Calculated properties

TiTaC2(10-10) in P-3m1, slab thickness = 6.3 Å; PBEsol; density of electronic states g(E) within roughly 0.2 eV on either side of the Fermi level: 0.384 states/eV per atom
RuRh2Pd in R-3m, (10-10) surface, 7.7 Å film; PBEsol; density of electronic states g(E) within roughly 0.2 eV on either side of the Fermi level: 1.417 states/eV per atom
Sc2ZnAl in P4/mmm, (110) surface, 9.3 Å film; PBEsol; density of electronic states g(E) within roughly 0.2 eV on either side of the Fermi level: 0.908 states/eV per atom
CaPtP(11-20) in P63/mmc, slab thickness = 6.0 Å; r2SCAN; density of electronic states g(E) within roughly 0.2 eV on either side of the Fermi level: 0.995 states/eV per atom
Ba4Sr3Ca2(110) in C2/m, slab thickness = 12.5 Å; PBEsol (remark: doubtful); density of electronic states g(E) within roughly 0.2 eV on either side of the Fermi level: 1.365 states/eV per atom
IrB(100) in P4/nmm, slab thickness = 12.8 Å; HISS; density of electronic states g(E) within roughly 0.2 eV on either side of the Fermi level: 0.284 states/eV per atom
NiAlP, (110) film, about 12 Å thick (on the ordered crystal's own axes); HSE06; density of electronic states g(E) within roughly 0.2 eV on either side of the Fermi level: 0.123 states/eV per atom
CaMg5Cu2(010) in Immm, slab thickness = 12.3 Å; LDA (remark: doubtful); density of electronic states g(E) within roughly 0.2 eV on either side of the Fermi level: 0.594 states/eV per atom
CoPtNi3 in I4mm; r2SCAN; density of electronic states g(E) within roughly 0.2 eV on either side of the Fermi level: 1.218 states/eV per atom; spin polarization near the Fermi level: -73.35 %; largest local spin magnetic moment μ_spin: 1.994 μ_B
Sr3CaZn2(110) in P4/mmm, slab thickness = 10.9 Å; r2SCAN+SOC; density of electronic states g(E) within roughly 0.2 eV on either side of the Fermi level: 0.934 states/eV per atom
PdAgSn4 in P4/mmm; rev-vdW-DF2; density of electronic states g(E) within roughly 0.2 eV on either side of the Fermi level: 0.406 states/eV per atom
Y2InSn2(100) in P4/mbm, slab thickness = 15.4 Å; HISS (remark: doubtful); density of electronic states g(E) within roughly 0.2 eV on either side of the Fermi level: 0.305 states/eV per atom
Sc3RuCo2Sn3(10-10) in P-62m, slab thickness = 12.8 Å; r2SCAN; density of electronic states g(E) within roughly 0.2 eV on either side of the Fermi level: 0.627 states/eV per atom; spin polarization near the Fermi level: 18.68 %; largest local spin magnetic moment μ_spin: 1.053 μ_B
Mg2PtAl(0001) in P63/mmc, slab thickness = 12.9 Å; r2SCAN; density of electronic states g(E) within roughly 0.2 eV on either side of the Fermi level: 0.288 states/eV per atom
Zr5C2N3(110) in I4/mmm, slab thickness = 4.6 Å; LDA; density of electronic states g(E) within roughly 0.2 eV on either side of the Fermi level: 0.449 states/eV per atom
Ba2TaAs3, (100)-cut slab, slab thickness of about 13 Å, surface indexed in the ordered cell; optPBE-vdW (remark: doubtful); density of electronic states g(E) within roughly 0.2 eV on either side of the Fermi level: 0.395 states/eV per atom
Sc2SnO2(100) in I4/mmm, slab thickness = 3.6 Å; r2SCAN; density of electronic states g(E) within roughly 0.2 eV on either side of the Fermi level: 0.632 states/eV per atom
Mg5AgIn4 in P4/mmm; r2SCAN; density of electronic states g(E) within roughly 0.2 eV on either side of the Fermi level: 0.354 states/eV per atom
IrCo4Pt(11-20) in P-3m1, slab thickness = 7.8 Å; PBEsol; density of electronic states g(E) within roughly 0.2 eV on either side of the Fermi level: 1.194 states/eV per atom; spin polarization near the Fermi level: -41.05 %; largest local spin magnetic moment μ_spin: 1.984 μ_B
Ta3W3Mo2(100) in Immm, slab thickness = 8.0 Å; HSE06; density of electronic states g(E) within roughly 0.2 eV on either side of the Fermi level: 0.718 states/eV per atom
Ti2TaAl3(010) in Cmmm, slab thickness = 17.8 Å; HSE06; density of electronic states g(E) within roughly 0.2 eV on either side of the Fermi level: 0.463 states/eV per atom
Y2IrSi in Amm2; optB88-vdW; density of electronic states g(E) within roughly 0.2 eV on either side of the Fermi level: 0.689 states/eV per atom; average band velocity magnitude at EF: 3.051 10⁵ m/s
WTi2VC4 in C2/m, (010) surface, 6.0 Å film; HSE06; density of electronic states g(E) within roughly 0.2 eV on either side of the Fermi level: 0.394 states/eV per atom
Mg3Ag2Ga9(010) in C2/m, slab thickness = 9.6 Å; HSE12 (remark: doubtful); density of electronic states g(E) within roughly 0.2 eV on either side of the Fermi level: 0.307 states/eV per atom